La3NOSeS (Cm)
functional: r2SCAN+D3(BJ)-ATM
remark: doubtful
directional harmonic mean hole mass ⟨1/mh*⟩⁻¹: 1.607 m0

Cs2PdH2 (I4/mmm, no. 139)
functional: DFT (r2SCAN)
remark: doubtful
directional harmonic mean hole mass ⟨1/mh*⟩⁻¹: 1.192 m0

Zr3Pd4Sb4 (I-42m, no. 121)
functional: hybrid DFT (HSE06)
remark: doubtful
directional harmonic mean hole mass ⟨1/mh*⟩⁻¹: 0.386 m0

YSc4InN6 (P-3m1, no. 164)
functional: DFT-PBEsol
remark: doubtful: the gap is so narrow that the bands may be inverted
directional harmonic mean hole mass ⟨1/mh*⟩⁻¹: 0.390 m0

RbK2LuBr6 (R3)
functional: vdW-DF2
remark: doubtful
directional harmonic mean hole mass ⟨1/mh*⟩⁻¹: 6.340 m0

LuTaO4 (C2/m, no. 12)
functional: DFT (r2SCAN)
remark: doubtful: two programs disagree under PBEsol
directional harmonic mean hole mass ⟨1/mh*⟩⁻¹: 5.753 m0

Cs2SnBrCl3I2 (Fmm2, no. 42)
functional: DFT (LDA)
directional harmonic mean hole mass ⟨1/mh*⟩⁻¹: 0.760 m0
E_mix (ref. Cs2SnBr4I2 and Cs2SnCl4I2, both I4/mmm): 3.780 meV/atom

Ca2Ga2Al2Se7S (Pm, no. 6)
functional: DFT-PBEsol
remark: doubtful
directional harmonic mean hole mass ⟨1/mh*⟩⁻¹: 1.087 m0

Sn4ZrS4Se6 (P3m1, no. 156)
functional: MGGAC
directional harmonic mean hole mass ⟨1/mh*⟩⁻¹: 0.466 m0

Pb2AlNbO6 (P4/mmm, no. 123)
functional: DFT-PBEsol
directional harmonic mean hole mass ⟨1/mh*⟩⁻¹: 0.441 m0
polycrystalline shear modulus in the Voigt-Reuss-Hill approximation: 104.7 GPa
isotropic Young's modulus in the Voigt–Reuss–Hill (VRH) scheme: 264.4 GPa
single-crystal elastic constant C11: 340.5 GPa
single-crystal elastic constant C12: 112.3 GPa

Gd3Na2InS6 (C2/m)
functional: hybrid DFT (HSE06)
directional harmonic mean hole mass ⟨1/mh*⟩⁻¹: 0.809 m0
polycrystalline shear modulus in the Voigt-Reuss-Hill approximation: 25.67 GPa
isotropic Young's modulus in the Voigt–Reuss–Hill (VRH) scheme: 64.62 GPa
max. atomic spin moment ms: 7.018 μ_B
Poisson's ratio (Hill): 0.259
polycrystalline longitudinal sound velocity: 4.134 km s⁻¹

AgGaGeSe4 (I-4, no. 82)
functional: DFT-PBEsol
directional harmonic mean hole mass ⟨1/mh*⟩⁻¹: 0.247 m0
polycrystalline shear modulus in the Voigt-Reuss-Hill approximation: 19.85 GPa
isotropic Young's modulus in the Voigt–Reuss–Hill (VRH) scheme: 50.33 GPa
single-crystal elastic constant C11: 51.17 GPa
single-crystal elastic constant C12: 22.93 GPa

NaCdI3 (C2/m, no. 12)
functional: vdW-DF2
remark: doubtful
directional harmonic mean hole mass ⟨1/mh*⟩⁻¹: 1.006 m0

BaAlGaO4 (Cc)
functional: AM05
directional harmonic mean hole mass ⟨1/mh*⟩⁻¹: 1.685 m0

Al3NP2 (P-4m2, no. 115)
functional: DFT (r2SCAN)
remark: doubtful
directional harmonic mean hole mass ⟨1/mh*⟩⁻¹: 0.417 m0

MnZnSe2 (P-4m2)
functional: hybrid DFT (HSE06)
remark: not the ground state
directional harmonic mean hole mass ⟨1/mh*⟩⁻¹: 0.387 m0
max. atomic spin moment ms: 4.526 μ_B

Cs2RbWO3F3 (R3, no. 146)
functional: DFT (r2SCAN)
remark: doubtful
directional harmonic mean hole mass ⟨1/mh*⟩⁻¹: 5.833 m0

Hf2P2Se (P-3m1, no. 164)
functional: DFT-PBEsol
remark: doubtful: the gap is so narrow that the bands may be inverted
directional harmonic mean hole mass ⟨1/mh*⟩⁻¹: 0.603 m0

AgMgRhH6 (F-43m, no. 216)
functional: DFT-PBEsol
directional harmonic mean hole mass ⟨1/mh*⟩⁻¹: 0.769 m0
polycrystalline shear modulus in the Voigt-Reuss-Hill approximation: 19.24 GPa
isotropic Young's modulus in the Voigt–Reuss–Hill (VRH) scheme: 53.37 GPa
single-crystal elastic constant C11: 105.9 GPa
single-crystal elastic constant C12: 64.85 GPa

PbZn3SSe3 (P3m1, no. 156)
functional: DFT (r2SCAN)
directional harmonic mean hole mass ⟨1/mh*⟩⁻¹: 0.451 m0

GdGa3O6 (C2/m, no. 12)
functional: DFT (r2SCAN)
remark: doubtful
directional harmonic mean hole mass ⟨1/mh*⟩⁻¹: 1.700 m0

Al2BAs2Sb (Imm2, no. 44)
functional: DFT (r2SCAN)
directional harmonic mean hole mass ⟨1/mh*⟩⁻¹: 0.230 m0

ZnIn2SSe3 (P1)
functional: DFT-PBEsol
directional harmonic mean hole mass ⟨1/mh*⟩⁻¹: 0.271 m0
polycrystalline shear modulus in the Voigt-Reuss-Hill approximation: 18.99 GPa
isotropic Young's modulus in the Voigt–Reuss–Hill (VRH) scheme: 48.17 GPa
Poisson's ratio (Hill): 0.268
polycrystalline longitudinal sound velocity: 3.393 km s⁻¹
transverse acoustic velocity vT in polycrystalline form: 1.911 km s⁻¹

Al2CO (I-42d, no. 122)
functional: mTASK
directional harmonic mean hole mass ⟨1/mh*⟩⁻¹: 1.268 m0

Zn4SeSPo2 (I-4, no. 82)
functional: DFT (r2SCAN)
directional harmonic mean hole mass ⟨1/mh*⟩⁻¹: 0.182 m0

In3AlP3Bi (R3m, no. 160)
functional: DFT (r2SCAN)
directional harmonic mean hole mass ⟨1/mh*⟩⁻¹: 0.117 m0

Sr6Se3TeS2 (C2/m, no. 12)
functional: HLE16
directional harmonic mean hole mass ⟨1/mh*⟩⁻¹: 0.689 m0

HfRuI2Br4 (C2/m, no. 12)
functional: DFT (LDA)
remark: doubtful
directional harmonic mean hole mass ⟨1/mh*⟩⁻¹: 5.056 m0

KRb2F3 (I4/mmm, no. 139)
functional: MS1
remark: doubtful
directional harmonic mean hole mass ⟨1/mh*⟩⁻¹: 5.968 m0

ScAlN2 (R-3m, no. 166)
functional: optB88-vdW
directional harmonic mean hole mass ⟨1/mh*⟩⁻¹: 0.458 m0

RbTl2NbSe4 (I-42m, no. 121)
functional: DFT (r2SCAN)
directional harmonic mean hole mass ⟨1/mh*⟩⁻¹: 0.569 m0

Si2Te3S (Cm, no. 8)
functional: DFT (LDA)
remark: doubtful: the gap is so narrow that the bands may be inverted
directional harmonic mean hole mass ⟨1/mh*⟩⁻¹: 0.981 m0